Crystal & Space group & Functional & Remark & Result \\
\hline
Li2Sr & Fd-3m & DFT-r2SCAN & - & V/N 33.1 Å³/atom \\
KMo3Se3 & P63/m & r²SCAN+rVV10 & - & formation energy per atom -0.83 eV per atom \\
BaSiB$_2$O$_6$ & P1 & G0W0 with the Bethe-Salpeter equation (from r²SCAN) & estimated for the indirect exciton, with the direct one at 8.16 eV & computed E$_g$^opt (G0W0+BSE) 8.05 eV \\
Sc8HfP & P63/mmc & DFT-r2SCAN & - & largest local moment 0.45 μB; saturation magnetization 0.00 T; magnitude of the spin polarisation of the Fermi-level density of states 0.0 %; ferromagnetic stabilization energy relative to the lowest competing magnetic order -2 meV per magnetic atom \\